| crystal | space group | case | theory | remark | result |
|---|---|---|---|---|---|
| LaCoAl | C2/m | (010) surface, 4.4 Å film | PBEsol+DMFT | - | largest lasting moment of a d shell in the paramagnet 0.146 μB; largest instantaneous moment of a d shell 1.371 μB; mass enhancement of the quasiparticles 1.181 |
| cubic BaNbO3 | - | - | PBEsol+DMFT | - | largest lasting moment of a d shell in the paramagnet 0.193 μB; largest instantaneous moment of a d shell 1.489 μB |
| MnAu5Al | P4/mmm | - | PBEsol+DMFT | - | largest lasting moment of a d shell in the paramagnet 3.963 μB; largest instantaneous moment of a d shell 4.029 μB |
| tetragonal Ba2FeNbO6 | P4/mmm | point defect Fe_Nb^0, supercell size: 40 atoms | PBEsol+DMFT | not the ground state | largest lasting moment of a d shell in the paramagnet 4.688 μB; largest instantaneous moment of a d shell 4.718 μB |
| monoclinic KMnF4 | P21/c | - | PBEsol+DMFT | - | largest lasting moment of a d shell in the paramagnet 3.926 μB; largest instantaneous moment of a d shell 3.976 μB |
| cubic PtAg3 | Pm-3m | point defect Mo_Pt, 25% Mo doping | PBEsol+DMFT | - | largest lasting moment of a d shell in the paramagnet 3.669 μB; largest instantaneous moment of a d shell 3.854 μB |
| V3CoGaSe8 | R3m | neutral Se vacancy (next to 1 Ga and 3 V), 26-atom cell | PBEsol+DMFT | - | largest lasting moment of a d shell in the paramagnet 1.210 μB; largest instantaneous moment of a d shell 1.978 μB |
| TiMnFeAl | F-43m | Sn substituting for Al, 1 in 8 | PBEsol+DMFT | - | largest lasting moment of a d shell in the paramagnet 2.127 μB; largest instantaneous moment of a d shell 2.700 μB |
| hexagonal Gd6FeBi2 | P-62m | point defect Sb_Bi, 1/6 substitution | PBEsol+DMFT | - | largest lasting moment of a d shell in the paramagnet 0.608 μB; largest instantaneous moment of a d shell 1.964 μB |
| heazlewoodite-type Ni3Se2 | - | (0001) face, 19.0 Å thin film | PBEsol+DMFT | - | largest lasting moment of a d shell in the paramagnet 0.257 μB; largest instantaneous moment of a d shell 1.052 μB; mass enhancement of the quasiparticles 1.748 |
| Rb2CuAuCl2Br4 | I4/mmm | - | PBEsol+DMFT | - | largest lasting moment of a d shell in the paramagnet 0.000 μB; largest instantaneous moment of a d shell 0.257 μB |
| monoclinic CoTe2 | C2/m | - | PBEsol+DMFT | - | largest lasting moment of a d shell in the paramagnet 0.196 μB; largest instantaneous moment of a d shell 1.371 μB; mass enhancement of the quasiparticles 1.317 |
| K2MnI6 | Fm-3m | - | PBEsol+DMFT | - | largest lasting moment of a d shell in the paramagnet 3.770 μB; largest instantaneous moment of a d shell 3.936 μB |
| tetragonal La3Fe2N3P2 | I4/mmm | - | PBEsol+DMFT | - | largest lasting moment of a d shell in the paramagnet 0.187 μB; largest instantaneous moment of a d shell 1.628 μB; mass enhancement of the quasiparticles 1.245 |
| orthorhombic MnO2 | Pnnm | point defect Vac_Mn^0, supercell size: 24 atoms | PBEsol+DMFT | - | largest lasting moment of a d shell in the paramagnet 2.794 μB; largest instantaneous moment of a d shell 3.042 μB |
| rhombohedral Ta2NbSe3 | R32 | - | PBEsol+DMFT | - | largest lasting moment of a d shell in the paramagnet 0.171 μB; largest instantaneous moment of a d shell 1.761 μB; mass enhancement of the quasiparticles 1.061 |